Relaxed structures from a DFT study of interstitial F at the coincidence interface of RuAl(110) with O-terminated α-quartz SiO2(0001)

They can include metastable forms and reference structures, such as a clean host or a free molecule. Learned potentials proposed many of the starting structures, and made any amorphous part.

A periodic cell (Al66FO72Ru66Si30), relaxed in r2SCAN with the first 38 atoms held:
235
Lattice="0 8.4365 0 -14.9137 0 0 -0.4803 -0.4658 24.4985" pbc="T T T"
Si -7.204 1.386 21.048
Si -12.244 1.448 21.085
Si -4.684 5.603 21.059
Si -9.737 5.685 21.062
Si -2.287 1.564 21.209
Si -14.626 5.866 21.15
O -5.94 1.934 21.897
O -3.353 5.96 21.913
O -13.342 0.714 22.037
O -10.944 1.733 22.004
O -10.786 4.905 22.041
O -5.75 5.009 22.131
O -13.321 6.007 22.081
O -8.534 6.11 22.073
O -8.107 0.61 22.187
O -1.005 1.626 22.215
O -3.445 1.168 22.319
O -0.766 5.387 22.341
Al -2.356 5.418 23.339
Al -5.171 1.172 23.378
Al -14.395 1.254 23.397
Ru -10.044 3.383 23.498
Ru -6.549 3.363 23.513
Al -11.093 0.989 23.643
Al -8.234 5.227 23.639
Al -11.251 5.661 23.627
Ru -9.485 7.542 23.556
Ru -12.856 7.611 23.581
Ru -3.693 7.573 23.608
Al -8.305 1.555 23.715
Ru -0.801 3.388 23.709
Al -14.129 5.356 23.68
Ru -6.838 7.683 23.672
Al -2.236 1.227 23.808
Ru -3.743 3.349 23.796
Al -5.337 5.646 23.759
Ru -0.823 7.485 23.801
Ru -12.723 3.238 23.884
Ru -6.24 1.722 1.102
Ru -12.241 1.82 1.055
Ru -3.237 5.915 1.107
Ru -9.242 5.963 1.139
Ru -0.336 6.016 1.143
Ru -9.262 1.731 1.183
Ru -0.237 1.706 1.195
Ru -3.334 1.767 1.182
Al -7.768 3.845 1.161
Al -4.84 3.874 1.239
Ru -12.212 5.932 1.179
Ru -6.302 5.971 1.178
Al -10.737 8.053 1.159
Al -4.755 8.06 1.195
Al -1.732 3.825 1.287
Al -13.81 3.9 1.319
Al -10.633 3.88 1.311
Al -13.64 8.066 1.26
Al -7.779 8.073 1.256
Al -1.857 8.112 1.272
Al -13.678 1.736 3.325
Al -10.744 1.749 3.318
Al -7.734 1.73 3.289
Al -1.777 1.736 3.293
Al -4.807 1.751 3.3
Ru -12.221 3.85 3.337
Ru -9.215 3.835 3.34
Ru -3.279 3.844 3.297
Ru -6.284 3.866 3.279
Al -10.715 5.95 3.319
Al -13.707 5.965 3.315
Al -7.788 5.975 3.31
Al -4.743 5.957 3.261
Al -1.788 5.965 3.299
Ru -12.193 8.063 3.316
Ru -9.258 8.075 3.312
Ru -6.256 8.062 3.312
Ru -3.297 8.078 3.301
Ru -0.278 8.068 3.295
Ru -0.29 3.849 3.366
Ru -0.275 1.747 5.423
Ru -6.26 1.751 5.42
Ru -3.278 1.753 5.386
Al -10.769 3.842 5.413
Al -7.703 3.86 5.404
Al -4.769 3.864 5.357
Al -1.803 3.854 5.417
Ru -6.246 5.977 5.384
Ru -3.262 5.976 5.385
Ru -0.289 5.96 5.414
Al -13.734 8.063 5.398
Al -10.681 8.071 5.433
Al -7.783 8.077 5.413
Al -4.752 8.085 5.409
Al -1.762 8.084 5.368
Ru -12.216 1.709 5.475
Ru -9.235 1.76 5.472
Al -13.66 3.854 5.452
Ru -9.246 5.934 5.473
Ru -12.202 5.976 5.476
Al -4.733 6.011 7.445
Al -7.724 1.73 7.547
Al -4.728 1.767 7.534
Al -1.799 1.774 7.478
Ru -9.225 3.836 7.533
Ru -6.247 3.857 7.533
Ru -3.325 3.879 7.477
Ru -0.281 3.852 7.495
Al -13.746 5.929 7.505
Al -7.711 6.008 7.459
Al -1.76 5.975 7.521
Ru -12.254 8.055 7.55
Ru -6.257 8.117 7.482
Ru -3.191 8.099 7.465
Al -10.743 1.719 7.578
Al -13.707 1.775 7.556
Al -10.715 5.96 7.596
Ru -0.253 8.083 7.567
Ru -12.127 3.838 7.709
Ru -9.288 8.062 7.703
Al -1.825 3.934 9.428
Al -4.699 8.209 9.396
Ru -6.207 6.006 9.543
Al -13.925 3.832 9.62
Ru -7.815 3.981 9.564
Ru -9.222 1.695 9.688
Ru -0.358 1.728 9.66
Ru -6.222 1.852 9.736
Al -4.711 3.881 9.655
Ru -12.338 5.859 9.678
Ru -3.293 6.032 9.655
Ru -9.068 6.101 9.732
Ru -13.603 8.049 9.669
Al -1.766 8.047 9.659
Al -7.496 8.175 9.686
Ru -3.171 1.777 9.778
Ru -10.376 3.934 9.806
Ru -0.273 5.968 9.764
Ru -11.013 8.085 9.784
Ru -12.255 1.79 9.851
Ru -12.221 3.592 11.456
Al -4.645 6.674 11.503
Ru -9.243 7.804 11.482
Al -7.733 2.493 11.59
Al -10.877 5.918 11.631
Al -4.77 1.461 11.743
Al -1.529 2.522 11.713
Al -1.942 5.589 11.678
Al -14.085 1.083 11.771
Al -7.232 5.71 11.827
Al -10.489 1.762 11.943
Al -13.637 6.257 11.93
O -2.312 3.933 12.632
F -5.411 5.527 12.557
O -5.04 8.17 12.574
O -7.51 4.155 12.692
O -13.571 4.598 12.834
O -14.502 7.96 12.756
O -10.493 0.342 13.046
O -14.936 2.319 12.97
O -9.037 2.37 12.975
O -11.997 6.613 12.969
O -4.493 2.48 13.138
O -1.839 6.582 13.1
O -7.391 6.995 13.074
Si -3.459 3.504 13.785
Si -0.848 7.608 13.795
Si -6.167 7.805 13.761
Si -14.087 3.447 13.858
Si -8.47 3.596 13.886
Si -11.301 7.728 13.95
O -1.718 0.434 14.328
O -6.801 0.724 14.365
O -9.596 4.61 14.416
O -4.155 4.753 14.504
O -12.92 2.685 14.721
O -12.423 0.111 14.771
O -15 4.262 14.911
O -5.326 7.072 14.945
O -2.612 2.798 14.956
O -10.288 7.032 15.009
O -7.584 3.084 15.129
O -15.037 6.947 15.073
Si -2.102 1.418 15.559
Si -12.347 1.47 15.645
Si -9.692 5.682 15.648
Si -4.613 5.791 15.635
Si -7.093 1.635 15.666
Si -14.713 5.57 15.82
O -10.816 1.732 16.124
O -13.163 5.645 16.252
O -8.222 5.879 16.279
O -0.772 1.758 16.391
O -5.73 1.793 16.501
O -3.268 6.171 16.466
O -3.237 0.828 16.553
O -8.288 1.03 16.575
O -5.695 5.151 16.659
O -10.674 5.124 16.805
O -13.222 1.218 16.976
O -0.738 5.453 17.11
Si -9.731 1.297 17.267
Si -4.571 1.141 17.415
Si -7.124 5.39 17.375
Si -12.128 5.39 17.461
Si -14.705 1.349 17.586
Si -2.262 5.6 17.595
O -5.067 -0.261 18.03
O -10.154 -0.079 18.01
O -7.553 4.005 18.089
O -2.702 4.129 18.079
O -15.235 -0.038 18.214
O -12.604 4.082 18.275
O -9.646 2.482 18.363
O -7.03 6.536 18.512
O -12.095 6.661 18.459
O -4.296 2.159 18.642
O -14.687 2.493 18.727
O -2.224 6.631 18.842
Si -8.629 3.45 19.168
Si -6.046 7.617 19.189
Si -11.115 7.744 19.163
Si -3.543 3.435 19.259
Si -13.652 3.549 19.381
Si -1.236 7.777 19.387
O -6.891 0.392 19.82
O -11.977 0.513 19.795
O -9.386 4.707 19.824
O -4.551 4.524 19.863
O -14.516 4.768 19.988
O -2.172 0.457 20.063
O -7.943 2.647 20.374
O -10.298 7.035 20.358
O -5.189 6.973 20.381
O -2.581 2.969 20.486
O -15.148 7.239 20.526
O -12.841 2.859 20.579

A periodic cell (Al66FO72Ru66Si30), relaxed in r2SCAN with the first 38 atoms held:
235
Lattice="0 8.4365 0 -14.9137 0 0 -0.4803 -0.4658 24.4985" pbc="T T T"
Si -7.204 1.386 21.048
Si -12.244 1.448 21.085
Si -4.684 5.603 21.059
Si -9.737 5.685 21.062
Si -2.287 1.564 21.209
Si -14.626 5.866 21.15
O -5.94 1.934 21.897
O -3.353 5.96 21.913
O -13.342 0.714 22.037
O -10.944 1.733 22.004
O -10.786 4.905 22.041
O -5.75 5.009 22.131
O -13.321 6.007 22.081
O -8.534 6.11 22.073
O -8.107 0.61 22.187
O -1.005 1.626 22.215
O -3.445 1.168 22.319
O -0.766 5.387 22.341
Al -2.356 5.418 23.339
Al -5.171 1.172 23.378
Al -14.395 1.254 23.397
Ru -10.044 3.383 23.498
Ru -6.549 3.363 23.513
Al -11.093 0.989 23.643
Al -8.234 5.227 23.639
Al -11.251 5.661 23.627
Ru -9.485 7.542 23.556
Ru -12.856 7.611 23.581
Ru -3.693 7.573 23.608
Al -8.305 1.555 23.715
Ru -0.801 3.388 23.709
Al -14.129 5.356 23.68
Ru -6.838 7.683 23.672
Al -2.236 1.227 23.808
Ru -3.743 3.349 23.796
Al -5.337 5.646 23.759
Ru -0.823 7.485 23.801
Ru -12.723 3.238 23.884
Ru -6.243 1.725 1.101
Ru -12.247 1.823 1.055
Ru -3.239 5.921 1.109
Ru -9.246 5.967 1.138
Ru -0.343 6.019 1.144
Ru -9.267 1.735 1.182
Ru -0.243 1.71 1.197
Ru -3.338 1.77 1.183
Al -7.772 3.848 1.16
Al -4.841 3.878 1.239
Ru -12.219 5.937 1.179
Ru -6.305 5.974 1.177
Al -10.743 8.057 1.159
Al -4.759 8.063 1.196
Al -1.738 3.829 1.288
Al -13.818 3.905 1.32
Al -10.64 3.885 1.311
Al -13.649 8.071 1.261
Al -7.783 8.078 1.256
Al -1.861 8.116 1.275
Al -13.688 1.745 3.326
Al -7.74 1.738 3.288
Al -1.787 1.745 3.297
Al -10.761 1.76 3.317
Al -4.816 1.76 3.302
Ru -9.226 3.842 3.336
Ru -12.237 3.861 3.337
Ru -6.29 3.874 3.276
Ru -3.286 3.852 3.301
Al -13.729 5.975 3.315
Al -10.726 5.958 3.315
Al -7.795 5.983 3.304
Al -4.748 5.964 3.261
Al -1.799 5.975 3.309
Ru -12.206 8.074 3.315
Ru -9.269 8.087 3.31
Ru -6.263 8.07 3.313
Ru -3.304 8.086 3.307
Ru -0.292 8.079 3.304
Ru -0.303 3.858 3.37
Ru -6.273 1.763 5.424
Ru -3.292 1.765 5.389
Ru -0.284 1.763 5.426
Al -10.793 3.861 5.404
Al -7.709 3.874 5.391
Al -4.778 3.876 5.359
Al -1.817 3.87 5.43
Ru -6.251 5.99 5.378
Ru -3.278 5.989 5.402
Ru -0.314 5.977 5.43
Al -13.753 8.077 5.406
Al -10.706 8.084 5.429
Al -7.789 8.092 5.411
Al -4.762 8.099 5.417
Al -1.778 8.098 5.388
Ru -12.235 1.72 5.489
Ru -9.252 1.776 5.464
Al -13.686 3.87 5.457
Ru -12.234 5.995 5.463
Ru -9.257 5.955 5.454
Al -7.713 6.027 7.443
Al -7.744 1.741 7.546
Al -4.736 1.778 7.532
Al -1.81 1.79 7.451
Ru -9.23 3.863 7.492
Ru -6.261 3.874 7.527
Ru -3.348 3.901 7.497
Ru -0.305 3.878 7.519
Al -13.773 5.955 7.513
Al -10.762 5.976 7.541
Al -4.754 6.024 7.468
Ru -6.267 8.125 7.491
Ru -3.213 8.107 7.492
Al -13.735 1.796 7.585
Al -10.754 1.753 7.585
Al -1.797 6 7.562
Ru -12.268 8.083 7.582
Ru -0.264 8.101 7.588
Ru -12.164 3.859 7.686
Ru -9.318 8.086 7.667
Al -4.707 8.237 9.43
Ru -7.835 3.98 9.535
Al -1.862 4.009 9.454
Ru -6.238 6.014 9.584
Ru -9.156 6.08 9.582
Ru -9.243 1.702 9.722
Ru -6.214 1.847 9.712
Ru -0.43 1.761 9.674
Al -13.951 3.853 9.651
Al -4.752 3.886 9.668
Ru -12.351 5.856 9.654
Al -1.793 8.039 9.674
Ru -13.596 8.066 9.713
Al -7.54 8.187 9.651
Ru -12.255 1.825 9.828
Ru -3.141 1.821 9.752
Ru -10.401 3.914 9.753
Ru -0.31 6.001 9.805
Ru -3.394 6.06 9.765
Ru -11.023 8.1 9.773
Ru -12.204 3.769 11.405
Ru -9.18 7.718 11.466
Al -7.639 2.534 11.554
Al -10.833 5.95 11.608
Al -4.912 6.715 11.596
Al -4.697 1.571 11.701
Al -1.465 2.645 11.728
Al -1.987 5.695 11.743
Al -7.532 5.792 11.746
Al -14.182 1.054 11.755
Al -10.311 1.665 12.02
Al -13.644 6.302 11.951
O -4.763 -0.066 12.621
O -2.274 3.995 12.673
O -7.457 4.228 12.673
O -14.529 8.007 12.824
O -13.529 4.663 12.894
O -11.988 6.677 12.921
O -8.842 2.316 12.962
O -14.887 2.398 12.961
F -11.465 2.511 13.015
O -6.329 6.586 12.953
O -10.259 0.206 13.074
O -4.517 2.618 13.095
O -1.856 6.646 13.191
Si -3.474 3.604 13.771
Si -5.769 7.857 13.821
Si -14.114 3.534 13.912
Si -8.35 3.576 13.872
Si -11.244 7.715 13.944
Si -0.873 7.687 13.87
O -6.837 0.511 14.34
O -1.719 0.563 14.335
O -4.212 4.932 14.326
O -9.513 4.517 14.459
O -12.341 0.21 14.674
O -13.083 2.755 14.903
O -15.077 4.406 14.877
O -2.729 2.9 15.02
O -10.333 6.938 15.037
O -7.422 3.009 15.059
O -4.966 7.303 15.104
O -15.086 7.065 15.191
Si -7.087 1.522 15.607
Si -2.115 1.528 15.582
Si -4.49 5.846 15.634
Si -12.378 1.499 15.652
Si -9.68 5.609 15.663
Si -14.7 5.65 15.846
O -10.864 1.784 16.17
O -13.124 5.683 16.201
O -8.205 5.863 16.271
O -0.777 1.875 16.402
O -3.113 6.026 16.448
O -8.341 1.013 16.483
O -5.736 1.637 16.462
O -3.192 0.868 16.592
O -5.651 5.227 16.584
O -10.659 5.057 16.822
O -13.257 1.102 16.952
O -0.618 5.443 17.204
Si -9.74 1.319 17.253
Si -7.072 5.414 17.349
Si -4.551 1.121 17.426
Si -12.121 5.387 17.436
Si -14.723 1.346 17.57
Si -2.158 5.535 17.648
O -10.145 -0.049 18.02
O -4.967 -0.276 18.101
O -7.474 4.035 18.094
O -2.609 4.069 18.123
O -0.4 -0.03 18.171
O -12.644 4.094 18.245
O -9.573 2.51 18.33
O -12.069 6.66 18.431
O -6.987 6.573 18.469
O -4.352 2.208 18.609
O -14.66 2.455 18.744
O -2.221 6.594 18.868
Si -8.575 3.476 19.158
Si -6.02 7.629 19.205
Si -11.11 7.749 19.156
Si -3.548 3.434 19.261
Si -13.651 3.544 19.379
Si -1.248 7.772 19.384
O -6.884 0.406 19.805
O -11.982 0.506 19.797
O -4.535 4.562 19.829
O -9.351 4.721 19.818
O -14.524 4.748 20.004
O -2.183 0.449 20.069
O -7.921 2.659 20.372
O -10.299 7.032 20.352
O -5.219 6.979 20.425
O -2.617 2.962 20.503
O -15.128 7.238 20.498
O -12.813 2.867 20.567

A slab (Al66FO72Ru66Si30, net moment 1.9 μB), relaxed in r2SCAN with the first 38 atoms held:
235
Lattice="0 8.4365 0 -14.9137 0 0 0 0 36.77" pbc="T T F"
Si -7.204 1.386 15.148
Si -12.244 1.448 15.185
Si -4.684 5.603 15.159
Si -9.737 5.685 15.162
Si -14.626 5.866 15.25
Si -2.287 1.564 15.309
O -5.94 1.934 15.997
O -3.353 5.96 16.013
O -13.342 0.714 16.137
O -10.944 1.733 16.104
O -10.786 4.905 16.141
O -5.75 5.009 16.231
O -13.321 6.007 16.181
O -8.534 6.11 16.173
O -8.107 0.61 16.287
O -1.005 1.626 16.315
O -3.445 1.168 16.419
O -0.766 5.387 16.441
Al -2.356 5.418 17.439
Al -5.171 1.172 17.478
Al -14.395 1.254 17.497
Ru -10.044 3.383 17.598
Ru -6.549 3.363 17.613
Al -11.093 0.989 17.743
Al -8.234 5.227 17.739
Al -11.251 5.661 17.727
Ru -9.485 7.542 17.656
Ru -12.856 7.611 17.681
Ru -3.693 7.573 17.708
Al -8.305 1.555 17.815
Ru -0.801 3.388 17.809
Al -14.129 5.356 17.78
Ru -6.838 7.683 17.772
Al -2.236 1.227 17.909
Ru -3.743 3.349 17.896
Al -5.337 5.646 17.859
Ru -0.823 7.485 17.901
Ru -12.723 3.238 17.984
O -13.851 2.839 6.516
O -3.939 2.791 6.52
O -1.365 6.989 6.505
O -8.908 2.72 6.586
O -11.407 6.956 6.597
O -6.421 6.983 6.592
O -14.808 1.984 7.496
O -4.861 2.014 7.595
O -12.312 6.103 7.624
O -2.322 6.218 7.552
O -9.786 1.905 7.669
O -7.323 6.194 7.674
Si -13.895 3.19 8.094
Si -8.886 3.176 8.137
Si -3.903 3.241 8.072
Si -6.387 7.44 8.143
Si -1.371 7.438 8.057
Si -11.425 7.355 8.165
O -2.024 0.368 8.549
O -9.604 4.503 8.648
O -4.53 4.61 8.581
O -12.163 0.23 8.693
O -7.047 0.358 8.65
O -14.597 4.507 8.654
O -2.671 2.878 9.045
O -12.682 2.8 9.082
O -7.621 2.885 9.101
O -10.181 7.028 9.142
O -5.14 7.108 9.113
O -0.158 7.076 9.058
Si -2.126 1.499 9.686
Si -14.58 5.693 9.739
Si -4.609 5.717 9.746
Si -12.167 1.429 9.769
Si -7.104 1.507 9.776
Si -9.633 5.644 9.784
O -10.679 1.661 10.346
O -13.099 5.898 10.349
O -0.687 1.808 10.357
O -8.164 5.87 10.414
O -3.165 5.988 10.425
O -5.653 1.75 10.451
O -3.146 0.978 10.83
O -8.158 1.05 10.915
O -5.644 5.191 10.874
O -13.169 1.053 10.992
O -10.644 5.183 10.966
O -0.665 5.326 10.96
Si -4.582 1.188 11.531
Si -9.64 1.251 11.515
Si -7.101 5.387 11.538
Si -14.645 1.339 11.579
Si -12.117 5.461 11.561
Si -2.139 5.508 11.582
O -5.074 8.215 12.142
O -0.336 0 12.244
O -7.547 3.987 12.211
O -2.606 4.08 12.176
O -10.074 8.299 12.212
O -12.648 4.135 12.305
O -9.653 2.456 12.591
O -12.094 6.666 12.633
O -4.42 2.252 12.74
O -14.62 2.486 12.72
O -7.03 6.534 12.672
O -2.112 6.602 12.781
Si -8.617 3.459 13.312
Si -3.534 3.455 13.337
Si -6.039 7.633 13.307
Si -11.106 7.738 13.321
Si -13.643 3.555 13.438
Si -1.217 7.782 13.425
O -6.902 0.408 13.913
O -11.974 0.524 13.895
O -4.506 4.581 13.928
O -9.376 4.74 13.912
O -14.522 4.74 14.098
O -2.161 0.431 14.164
O -7.92 2.687 14.529
O -5.181 6.995 14.502
O -10.32 7.054 14.541
O -12.827 2.853 14.633
O -2.597 2.951 14.567
O -0.221 7.22 14.565
Ru -12.733 1.354 19.648
Ru -6.72 1.249 19.701
Ru -3.725 5.444 19.715
Ru -9.725 5.492 19.737
Ru -0.831 5.543 19.743
Ru -0.733 1.233 19.795
Ru -9.741 1.259 19.776
Ru -3.823 1.292 19.784
Al -8.246 3.376 19.759
Al -5.326 3.402 19.848
Ru -12.7 5.441 19.759
Ru -6.782 5.499 19.777
Al -11.221 7.583 19.753
Al -5.239 7.585 19.802
Al -14.32 3.423 19.93
Al -11.104 3.403 19.912
Al -2.23 3.352 19.895
Al -14.137 7.594 19.855
Al -8.26 7.599 19.858
Al -2.348 7.638 19.882
Al -8.213 1.249 21.873
Al -14.185 1.267 21.915
Al -11.241 1.278 21.889
Al -5.289 1.277 21.912
Al -2.284 1.257 21.897
Ru -12.711 3.381 21.925
Ru -9.696 3.366 21.941
Ru -6.779 3.383 21.894
Ru -3.779 3.369 21.919
Al -14.218 5.49 21.894
Al -11.206 5.478 21.897
Al -8.257 5.504 21.9
Al -5.246 5.475 21.875
Al -2.292 5.493 21.916
Ru -12.693 7.592 21.895
Ru -9.748 7.602 21.908
Ru -6.739 7.588 21.924
Ru -3.794 7.596 21.926
Ru -0.78 7.593 21.914
Ru -0.798 3.374 21.974
Ru -12.718 1.244 24.027
Ru -9.725 1.282 24.011
Ru -6.757 1.265 24.022
Ru -3.772 1.264 24.016
Ru -0.789 1.264 24.015
Al -14.165 3.374 24.039
Al -11.24 3.375 24.024
Al -8.214 3.378 24.041
Al -5.291 3.372 24.003
Al -2.3 3.376 24.037
Ru -12.723 5.504 24.019
Ru -9.728 5.468 24.024
Ru -6.744 5.487 24.009
Ru -3.782 5.488 24.019
Ru -0.786 5.486 24.015
Al -14.222 7.593 24.022
Al -11.212 7.593 24.021
Al -8.264 7.591 24.029
Al -2.269 7.591 24.027
Al -5.257 7.597 24.05
Al -11.22 1.267 26.036
Al -11.231 5.484 26.036
Al -8.237 1.234 26.085
Al -14.232 1.289 26.1
Al -5.256 1.261 26.126
Al -2.275 1.255 26.116
Ru -3.823 3.376 26.097
Ru -0.762 3.376 26.109
Al -14.227 5.461 26.101
Al -8.227 5.517 26.081
Al -5.26 5.491 26.129
Al -2.276 5.495 26.116
Ru -6.757 7.595 26.145
Ru -3.735 7.593 26.148
Ru -12.628 3.373 26.249
Ru -9.684 3.377 26.241
Ru -6.815 3.375 26.194
Ru -12.772 7.594 26.243
Ru -9.828 7.592 26.238
Ru -0.73 7.592 26.207
Al -2.304 3.374 27.986
Ru -9.778 1.196 28.14
Ru -12.674 1.341 28.14
Ru -12.675 5.409 28.141
Ru -9.777 5.555 28.135
Al -14.32 3.374 28.237
Al -5.263 3.376 28.181
Al -8.154 7.594 28.226
Al -5.235 7.594 28.151
Al -2.251 7.592 28.241
Ru -6.765 1.287 28.251
Ru -0.795 1.254 28.301
Ru -6.765 5.466 28.252
Ru -0.794 5.494 28.301
Ru -3.749 1.273 28.358
Ru -8.385 3.374 28.443
Ru -3.749 5.476 28.36
Ru -14.066 7.593 28.443
Ru -10.956 3.377 28.485
Ru -11.486 7.591 28.473
Al -14.102 1.171 30.165
Al -5.315 1.237 30.152
Al -8.34 1.362 30.168
Al -2.225 1.801 30.165
Ru -12.751 3.373 30.213
Al -2.222 4.944 30.165
Al -8.343 5.385 30.166
Al -5.316 5.513 30.152
Al -14.102 5.575 30.165
Ru -9.685 7.593 30.21
Al -11.226 1.256 30.268
Al -11.225 5.491 30.269
F -2.226 3.373 31.172

A slab (Al66FO72Ru66Si30, net moment 1.9 μB), relaxed in r2SCAN with the first 38 atoms held:
235
Lattice="0 8.4365 0 -14.9137 0 0 0 0 36.77" pbc="T T F"
Si -7.204 1.386 15.148
Si -12.244 1.448 15.185
Si -4.684 5.603 15.159
Si -9.737 5.685 15.162
Si -14.626 5.866 15.25
Si -2.287 1.564 15.309
O -5.94 1.934 15.997
O -3.353 5.96 16.013
O -13.342 0.714 16.137
O -10.944 1.733 16.104
O -10.786 4.905 16.141
O -5.75 5.009 16.231
O -13.321 6.007 16.181
O -8.534 6.11 16.173
O -8.107 0.61 16.287
O -1.005 1.626 16.315
O -3.445 1.168 16.419
O -0.766 5.387 16.441
Al -2.356 5.418 17.439
Al -5.171 1.172 17.478
Al -14.395 1.254 17.497
Ru -10.044 3.383 17.598
Ru -6.549 3.363 17.613
Al -11.093 0.989 17.743
Al -8.234 5.227 17.739
Al -11.251 5.661 17.727
Ru -9.485 7.542 17.656
Ru -12.856 7.611 17.681
Ru -3.693 7.573 17.708
Al -8.305 1.555 17.815
Ru -0.801 3.388 17.809
Al -14.129 5.356 17.78
Ru -6.838 7.683 17.772
Al -2.236 1.227 17.909
Ru -3.743 3.349 17.896
Al -5.337 5.646 17.859
Ru -0.823 7.485 17.901
Ru -12.723 3.238 17.984
O -13.85 2.841 6.517
O -3.938 2.792 6.521
O -1.364 6.99 6.506
O -8.908 2.721 6.587
O -11.408 6.957 6.598
O -6.421 6.983 6.593
O -14.808 1.986 7.496
O -4.86 2.016 7.595
O -12.313 6.104 7.625
O -2.322 6.22 7.554
O -9.786 1.905 7.67
O -7.324 6.195 7.676
Si -13.895 3.192 8.095
Si -8.887 3.177 8.139
Si -3.903 3.242 8.072
Si -6.387 7.441 8.143
Si -1.371 7.44 8.058
Si -11.426 7.356 8.166
O -2.024 0.37 8.548
O -7.047 0.36 8.649
O -9.604 4.504 8.649
O -4.531 4.612 8.581
O -12.163 0.231 8.694
O -14.597 4.509 8.655
O -2.671 2.879 9.047
O -12.683 2.801 9.084
O -7.622 2.886 9.103
O -10.182 7.029 9.143
O -5.141 7.11 9.114
O -0.159 7.077 9.059
Si -2.126 1.5 9.687
Si -14.58 5.695 9.741
Si -4.61 5.718 9.747
Si -12.168 1.43 9.769
Si -7.104 1.507 9.777
Si -9.634 5.645 9.785
O -10.68 1.662 10.347
O -13.099 5.9 10.35
O -0.687 1.809 10.358
O -8.165 5.871 10.415
O -3.166 5.988 10.426
O -5.654 1.75 10.452
O -3.147 0.978 10.83
O -8.159 1.049 10.915
O -5.645 5.19 10.874
O -13.169 1.053 10.992
O -10.645 5.183 10.967
O -0.665 5.327 10.961
Si -4.583 1.187 11.531
Si -9.641 1.251 11.515
Si -7.102 5.387 11.538
Si -14.646 1.338 11.579
Si -12.118 5.461 11.562
Si -2.14 5.508 11.582
O -5.074 8.214 12.143
O -0.337 -0.001 12.243
O -7.548 3.987 12.211
O -2.606 4.08 12.176
O -10.076 8.298 12.21
O -12.65 4.133 12.303
O -9.653 2.454 12.592
O -12.095 6.664 12.636
O -4.419 2.252 12.741
O -14.621 2.484 12.722
O -7.03 6.534 12.673
O -2.113 6.601 12.783
Si -8.617 3.458 13.312
Si -3.534 3.455 13.337
Si -6.039 7.633 13.307
Si -11.107 7.737 13.321
Si -13.643 3.554 13.438
Si -1.217 7.782 13.425
O -6.903 0.408 13.913
O -11.975 0.523 13.895
O -4.506 4.581 13.928
O -9.377 4.74 13.912
O -14.522 4.74 14.099
O -2.161 0.431 14.164
O -7.919 2.688 14.529
O -5.181 6.996 14.503
O -10.319 7.054 14.541
O -12.826 2.854 14.632
O -2.597 2.951 14.567
O -0.221 7.22 14.565
Ru -12.733 1.354 19.648
Ru -6.719 1.249 19.701
Ru -3.725 5.443 19.715
Ru -9.724 5.49 19.737
Ru -0.831 5.541 19.743
Al -11.218 7.583 19.749
Ru -0.733 1.234 19.795
Ru -9.741 1.261 19.775
Ru -3.822 1.292 19.784
Al -8.242 3.376 19.763
Al -5.325 3.401 19.85
Ru -12.7 5.44 19.759
Ru -6.781 5.498 19.777
Al -5.239 7.585 19.801
Al -14.32 3.422 19.933
Al -11.106 3.402 19.915
Al -2.231 3.352 19.897
Al -14.138 7.593 19.852
Al -8.262 7.599 19.854
Al -2.348 7.637 19.88
Al -14.185 1.266 21.915
Al -11.241 1.28 21.888
Al -8.212 1.251 21.872
Al -5.288 1.275 21.913
Al -2.283 1.257 21.898
Ru -12.717 3.381 21.931
Ru -9.695 3.366 21.941
Ru -6.771 3.383 21.903
Ru -3.778 3.369 21.927
Al -14.218 5.49 21.894
Al -11.205 5.476 21.896
Al -8.256 5.502 21.899
Al -5.245 5.477 21.875
Al -2.291 5.492 21.917
Ru -12.688 7.592 21.887
Ru -9.748 7.602 21.907
Ru -6.745 7.589 21.915
Ru -3.791 7.595 21.921
Ru -0.778 7.593 21.907
Ru -0.799 3.374 21.98
Ru -12.717 1.249 24.025
Ru -9.723 1.28 24.009
Ru -6.756 1.27 24.022
Ru -3.771 1.263 24.017
Ru -0.788 1.265 24.017
Al -11.237 3.374 24.024
Al -8.214 3.377 24.043
Al -5.27 3.371 24.037
Ru -12.722 5.497 24.017
Ru -9.727 5.468 24.023
Ru -6.743 5.48 24.009
Ru -3.78 5.487 24.02
Ru -0.785 5.483 24.017
Al -14.203 7.592 23.993
Al -11.213 7.592 24.019
Al -8.263 7.591 24.025
Al -5.277 7.596 24.018
Al -2.264 7.591 24.013
Al -14.184 3.373 24.068
Al -2.3 3.375 24.058
Al -11.216 1.265 26.034
Al -11.227 5.484 26.034
Al -8.237 1.232 26.085
Al -14.232 1.305 26.1
Al -5.257 1.279 26.127
Al -2.275 1.265 26.121
Al -14.228 5.443 26.1
Al -8.226 5.518 26.081
Al -5.261 5.472 26.129
Al -2.276 5.484 26.121
Ru -6.757 7.595 26.135
Ru -3.775 7.592 26.09
Ru -0.692 7.592 26.145
Ru -12.622 3.372 26.247
Ru -9.682 3.377 26.244
Ru -6.816 3.374 26.201
Ru -3.785 3.375 26.158
Ru -0.802 3.375 26.17
Ru -12.769 7.594 26.242
Ru -9.826 7.591 26.234
Al -2.259 7.591 27.996
Ru -9.776 1.195 28.14
Ru -12.671 1.339 28.134
Ru -12.673 5.41 28.135
Ru -9.776 5.554 28.135
Al -5.23 7.593 28.131
Al -14.306 3.373 28.238
Al -5.273 3.375 28.199
Al -2.301 3.375 28.227
Al -8.155 7.593 28.219
Ru -0.789 1.239 28.308
Ru -6.765 1.282 28.251
Ru -6.766 5.469 28.253
Ru -0.788 5.509 28.31
Ru -3.75 1.253 28.359
Ru -8.383 3.374 28.449
Ru -3.752 5.494 28.359
Ru -14.051 7.593 28.436
Ru -10.96 3.377 28.487
Ru -11.482 7.591 28.474
Al -2.238 0.731 30.175
Al -14.085 1.146 30.169
Al -5.319 1.191 30.152
Al -8.341 1.369 30.168
Ru -12.764 3.372 30.213
Al -8.344 5.377 30.166
Al -14.084 5.6 30.168
Al -5.319 5.557 30.153
Al -2.238 6.014 30.174
Ru -9.681 7.592 30.21
Al -11.224 1.262 30.266
Al -11.223 5.484 30.266
F -2.24 7.59 31.179
